We ran r²SCAN with spin–orbit coupling on electron transport in Y$_2$ScIn$_3$Te$_6$ [#12] (remark: The undoped crystal's own electrons and holes change the coefficient by 10 μV/K or more up to 10²⁰ per cm³ at 300 K, up to 10²¹ at 600 K and up to 10²¹ at 900 K, and the second set's often at heavier doping and lower temperature too. Those values hang on the overlap, and on giving electrons and holes the same relaxation time. r2SCAN can close a real gap. HSE06 gives these bands no gap) and found that its Seebeck coefficient (1e+18 cm⁻³ doping, 900 K) is 2 μV/K, its Seebeck coefficient (1e+19 cm⁻³ doping, 900 K) is -3 μV/K, its Seebeck coefficient (1e+20 cm⁻³ doping, 900 K) is -41 μV/K and its Seebeck coefficient (1e+21 cm⁻³ doping, 900 K) is -104 μV/K. We ran r²SCAN with spin–orbit coupling on p-type conduction in VO$_2$F [#62] and found that its Seebeck coefficient (1e+18 cm⁻³ doping, 900 K) is 817 μV/K, its Seebeck coefficient (1e+19 cm⁻³ doping, 900 K) is 618 μV/K, its Seebeck coefficient (1e+20 cm⁻³ doping, 900 K) is 420 μV/K and its Seebeck coefficient (1e+21 cm⁻³ doping, 900 K) is 223 μV/K. When p-type conduction in Ba$_2$Ag$_2$AsP [#187] is calculated with HSE06 with spin–orbit coupling, the Seebeck coefficient (1e+18 cm⁻³ doping, 900 K) is 357 μV/K, the Seebeck coefficient (1e+19 cm⁻³ doping, 900 K) is 327 μV/K and the Seebeck coefficient (1e+20 cm⁻³ doping, 900 K) is 158 μV/K. When electron transport in Cu$_2$WSe$_4$ [#121] is calculated with HSE06 with spin–orbit coupling, the Seebeck coefficient (1e+18 cm⁻³ doping, 900 K) is -810 μV/K, the Seebeck coefficient (1e+19 cm⁻³ doping, 900 K) is -612 μV/K, the Seebeck coefficient (1e+20 cm⁻³ doping, 900 K) is -414 μV/K and the Seebeck coefficient (1e+21 cm⁻³ doping, 900 K) is -221 μV/K. When p-type conduction in InSbS [#12] is calculated with r²SCAN with spin–orbit coupling (remark: The undoped crystal's own electrons and holes change the coefficient by 10 μV/K or more up to 10¹⁸ per cm³ at 900 K, and the second set's often at heavier doping and lower temperature too. Those values hang on the gap, and on giving electrons and holes the same relaxation time. r2SCAN usually makes a gap too narrow. HSE06 gives these bands a gap of 1.34 eV), the Seebeck coefficient (1e+18 cm⁻³ doping, 900 K) is 619 μV/K, the Seebeck coefficient (1e+19 cm⁻³ doping, 900 K) is 434 μV/K, the Seebeck coefficient (1e+20 cm⁻³ doping, 900 K) is 242 μV/K and the Seebeck coefficient (1e+21 cm⁻³ doping, 900 K) is 91 μV/K. When electron transport in ScAlSe₃ [Ama2] is calculated with HSE06 with spin–orbit coupling, the Seebeck coefficient (1e+18 cm⁻³ doping, 900 K) is -706 μV/K, the Seebeck coefficient (1e+19 cm⁻³ doping, 900 K) is -508 μV/K, the Seebeck coefficient (1e+20 cm⁻³ doping, 900 K) is -313 μV/K and the Seebeck coefficient (1e+21 cm⁻³ doping, 900 K) is -142 μV/K. When electrons in BaSr2AlO4F [I4/mcm] is calculated with HSE06 with spin–orbit coupling, the Seebeck coefficient (1e+18 cm⁻³ doping, 900 K) is -678 μV/K, the Seebeck coefficient (1e+19 cm⁻³ doping, 900 K) is -481 μV/K, the Seebeck coefficient (1e+20 cm⁻³ doping, 900 K) is -290 μV/K and the Seebeck coefficient (1e+21 cm⁻³ doping, 900 K) is -119 μV/K. We ran HSE06 with spin–orbit coupling on p-type conduction in Sr$_2$Te$_3$O$_8$ [#15] (remark: The holes are so heavy that they may hop rather than move in bands, which the calculation assumes) and found that its Seebeck coefficient (1e+18 cm⁻³ doping, 900 K) is 804 μV/K, its Seebeck coefficient (1e+19 cm⁻³ doping, 900 K) is 606 μV/K, its Seebeck coefficient (1e+20 cm⁻³ doping, 900 K) is 408 μV/K and its Seebeck coefficient (1e+21 cm⁻³ doping, 900 K) is 207 μV/K. When electron transport in Pd$_2$GeO$_6$ [#12] is calculated with r²SCAN with spin–orbit coupling, the Seebeck coefficient (1e+18 cm⁻³ doping, 900 K) is -724 μV/K, the Seebeck coefficient (1e+19 cm⁻³ doping, 900 K) is -527 μV/K, the Seebeck coefficient (1e+20 cm⁻³ doping, 900 K) is -335 μV/K and the Seebeck coefficient (1e+21 cm⁻³ doping, 900 K) is -174 μV/K. We ran r²SCAN with spin–orbit coupling on p-type conduction in Na$_2$PtO$_3$ [#70] and found that its Seebeck coefficient (1e+18 cm⁻³ doping, 900 K) is 825 μV/K, its Seebeck coefficient (1e+19 cm⁻³ doping, 900 K) is 626 μV/K, its Seebeck coefficient (1e+20 cm⁻³ doping, 900 K) is 428 μV/K and its Seebeck coefficient (1e+21 cm⁻³ doping, 900 K) is 230 μV/K. When electron transport in BiSnBS$_4$ [#4] is calculated with r²SCAN with spin–orbit coupling, the Seebeck coefficient (1e+18 cm⁻³ doping, 900 K) is -771 μV/K, the Seebeck coefficient (1e+19 cm⁻³ doping, 900 K) is -577 μV/K, the Seebeck coefficient (1e+20 cm⁻³ doping, 900 K) is -379 μV/K and the Seebeck coefficient (1e+21 cm⁻³ doping, 900 K) is -182 μV/K. We ran r²SCAN with spin–orbit coupling on electron transport in ordered In$_{0.875}$Ga$_{0.125}$P [#216] and found that its Seebeck coefficient (1e+18 cm⁻³ doping, 900 K) is -350 μV/K, its Seebeck coefficient (1e+19 cm⁻³ doping, 900 K) is -173 μV/K and its Seebeck coefficient (1e+20 cm⁻³ doping, 900 K) is -82 μV/K. When p-type conduction in Ba$_2$MgS$_3$ [#62] is calculated with r²SCAN with spin–orbit coupling, the Seebeck coefficient (1e+18 cm⁻³ doping, 900 K) is 730 μV/K, the Seebeck coefficient (1e+19 cm⁻³ doping, 900 K) is 532 μV/K, the Seebeck coefficient (1e+20 cm⁻³ doping, 900 K) is 336 μV/K and the Seebeck coefficient (1e+21 cm⁻³ doping, 900 K) is 157 μV/K. When electron transport in CdGeAsP [#24] is calculated with HSE06 with spin–orbit coupling, the Seebeck coefficient (1e+18 cm⁻³ doping, 900 K) is -333 μV/K, the Seebeck coefficient (1e+19 cm⁻³ doping, 900 K) is -168 μV/K and the Seebeck coefficient (1e+20 cm⁻³ doping, 900 K) is -137 μV/K. We ran HSE06 with spin–orbit coupling on electron transport in Bi$_3$SeS$_3$ [#11] and found that its Seebeck coefficient (1e+18 cm⁻³ doping, 900 K) is -9 μV/K, its Seebeck coefficient (1e+19 cm⁻³ doping, 900 K) is -9 μV/K, its Seebeck coefficient (1e+20 cm⁻³ doping, 900 K) is -8 μV/K and its Seebeck coefficient (1e+21 cm⁻³ doping, 900 K) is -3 μV/K. When holes in elpasolite Cs2NaBiF6 [Fm-3m] is calculated with HSE06 with spin–orbit coupling (remark: The holes are so heavy that they may hop rather than move in bands, which the calculation assumes), the Seebeck coefficient (1e+18 cm⁻³ doping, 900 K) is 832 μV/K, the Seebeck coefficient (1e+19 cm⁻³ doping, 900 K) is 634 μV/K, the Seebeck coefficient (1e+20 cm⁻³ doping, 900 K) is 435 μV/K and the Seebeck coefficient (1e+21 cm⁻³ doping, 900 K) is 231 μV/K. When p-type conduction in SrBiGaO$_4$ [#63] is calculated with HSE06 with spin–orbit coupling, the Seebeck coefficient (1e+18 cm⁻³ doping, 900 K) is 771 μV/K, the Seebeck coefficient (1e+19 cm⁻³ doping, 900 K) is 573 μV/K, the Seebeck coefficient (1e+20 cm⁻³ doping, 900 K) is 375 μV/K and the Seebeck coefficient (1e+21 cm⁻³ doping, 900 K) is 184 μV/K. We ran r²SCAN with spin–orbit coupling on electrons in nevskite (BiSe) [P-3m1] (remark: The undoped crystal's own electrons and holes change the coefficient by 10 μV/K or more up to 10²⁰ per cm³ at 300 K, up to 10²⁰ at 600 K and up to 10²⁰ at 900 K, and the second set's often at heavier doping and lower temperature too. Those values hang on the overlap, and on giving electrons and holes the same relaxation time. r2SCAN can close a real gap. HSE06 gives these bands no gap) and found that its Seebeck coefficient (1e+18 cm⁻³ doping, 900 K) is -54 μV/K, its Seebeck coefficient (1e+19 cm⁻³ doping, 900 K) is -56 μV/K, its Seebeck coefficient (1e+20 cm⁻³ doping, 900 K) is -73 μV/K and its Seebeck coefficient (1e+21 cm⁻³ doping, 900 K) is -62 μV/K. When p-type conduction in Sr(OH)Cl·4H$_2$O [#2] is calculated with r²SCAN with spin–orbit coupling (remark: The holes are so heavy that they may hop rather than move in bands, which the calculation assumes), the Seebeck coefficient (1e+18 cm⁻³ doping, 900 K) is 869 μV/K, the Seebeck coefficient (1e+19 cm⁻³ doping, 900 K) is 670 μV/K, the Seebeck coefficient (1e+20 cm⁻³ doping, 900 K) is 472 μV/K and the Seebeck coefficient (1e+21 cm⁻³ doping, 900 K) is 275 μV/K. We ran HSE06 with spin–orbit coupling on electron transport in BaSiO$_3$ [#15] and found that its Seebeck coefficient (1e+18 cm⁻³ doping, 900 K) is -539 μV/K, its Seebeck coefficient (1e+19 cm⁻³ doping, 900 K) is -342 μV/K and its Seebeck coefficient (1e+20 cm⁻³ doping, 900 K) is -159 μV/K. When holes in Zn4InAs3 [R-3m] is calculated with HSE06 with spin–orbit coupling, the Seebeck coefficient (1e+18 cm⁻³ doping, 900 K) is -18 μV/K, the Seebeck coefficient (1e+19 cm⁻³ doping, 900 K) is -18 μV/K, the Seebeck coefficient (1e+20 cm⁻³ doping, 900 K) is -15 μV/K and the Seebeck coefficient (1e+21 cm⁻³ doping, 900 K) is 12 μV/K. When p-type conduction in Ca$_2$VO$_3$(AsO$_4$) [#8] is calculated with HSE06 with spin–orbit coupling, the Seebeck coefficient (1e+18 cm⁻³ doping, 900 K) is 854 μV/K, the Seebeck coefficient (1e+19 cm⁻³ doping, 900 K) is 656 μV/K, the Seebeck coefficient (1e+20 cm⁻³ doping, 900 K) is 458 μV/K and the Seebeck coefficient (1e+21 cm⁻³ doping, 900 K) is 263 μV/K. When electron transport in ordered Mg$_{0.75}$Zn$_{0.25}$O [#221] is calculated with HSE06 with spin–orbit coupling, the Seebeck coefficient (1e+18 cm⁻³ doping, 900 K) is -483 μV/K, the Seebeck coefficient (1e+19 cm⁻³ doping, 900 K) is -288 μV/K and the Seebeck coefficient (1e+20 cm⁻³ doping, 900 K) is -117 μV/K. We ran r²SCAN with spin–orbit coupling on electron transport in Bi$_2$SeS$_2$ [#71] (remark: The undoped crystal's own electrons and holes change the coefficient by 10 μV/K or more up to 10¹⁹ per cm³ at 600 K and up to 10¹⁹ at 900 K, and the second set's often at heavier doping and lower temperature too. Those values hang on the gap, and on giving electrons and holes the same relaxation time. r2SCAN usually makes a gap too narrow. HSE06 gives these bands a gap of 0.41 eV) and found that its Seebeck coefficient (1e+18 cm⁻³ doping, 900 K) is -80 μV/K, its Seebeck coefficient (1e+19 cm⁻³ doping, 900 K) is -164 μV/K, its Seebeck coefficient (1e+20 cm⁻³ doping, 900 K) is -201 μV/K and its Seebeck coefficient (1e+21 cm⁻³ doping, 900 K) is -80 μV/K.